{"compound": "triclinic CsTlAs2F12", "space_group": "P-1, No. 2", "system": "-3.6% biaxial strain in the (001) plane", "method": "MS2", "calculated electronic band gap [eV]": 4.88}